Simulation summary

DFT-r2SCAN gives the C-N pair (C_O–N_O) in α-aluminum(III) oxide (charge -1) (remark: such values missed their lab check) a ΔE_B(O 1s) w.r.t. perfect bulk (initial-state approx., 1 atom, 2.4 Å from defect center) of -1.30 eV, a ΔE_B(O 1s) w.r.t. perfect bulk (initial-state approx., 1 atom, 2.5 Å from defect center) of -0.71 eV, an initial-state O 1s core-level binding-energy shift relative to the perfect crystal, averaged over 2 atoms 2.6 Å from the defect center of -0.74 eV, a ΔE_B(O 1s) w.r.t. perfect bulk (initial-state approx., 1 atom, 3.0 Å from defect center) of -0.55 eV, an O 1s binding energy shift from the defect-free crystal in the initial-state approximation, for one atom 3.5 Å from the defect centre (lower value of 2 site types at this distance) of -0.33 eV and an initial-state O 1s core-level binding energy shift relative to the pristine crystal for an atom 3.5 Å from the defect center (higher value of 2 inequivalent site types at that distance) of -0.23 eV.
DFT-r2SCAN predicts that F on O's site next to Ge on Zr's site in monoclinic ZrO2 (P21/c) (charge -1, on the O site with 3 Zr at 2.05 to 2.16 Å) (remark: such values missed their lab check) has an initial-state O 1s core-level binding energy shift relative to the pristine crystal for an atom 3.2 Å from the defect center (higher value of 2 inequivalent site types at that distance) of -0.06 eV, a ΔE_B(O 1s) w.r.t. perfect bulk (initial-state approx., 1 atom, 3.3 Å from defect center) of -0.05 eV, a ΔE_B(O 1s) w.r.t. perfect bulk (initial-state approx., 1 atom, 3.5 Å from defect center) of -0.17 eV, an O 1s binding energy shift from the defect-free crystal in the initial-state approximation, for one atom 3.6 Å from the defect centre (lower value of 2 site types at this distance) of -0.20 eV, an O 1s BE(defective) − BE(pristine), initial state only, 2-atom mean for the higher-valued of 2 kinds of site at 3.6 Å from the defect centre of -0.07 eV and a ΔE_B(O 1s) w.r.t. perfect bulk (initial-state approx., 1 atom, 3.8 Å from defect center) of -0.24 eV.